Crystal	Case	Theory	Remark	Result
amorphous SiO2 with 2.1 OSiMe3 and 2.1 OH per nm²	band of the antisymmetric deformation of CH3 bonded to Si (18 modes per cell), 1.5 nm² cell	DFT (PBEsol)	such values missed their lab check in r2SCAN+rVV10; one small patch, and a learned potential made the glass	harmonic wavenumber (intensity-weighted mean) 1384 cm-1
diamond cubic silicon	C_Si-Nᵢ, charge -1, Cs symmetry, local vibrational mode: the 3rd highest of 5	HSE06 at r2SCAN's lattice	-	harmonic wavenumber (64-site cell, one k-point) 664 cm-1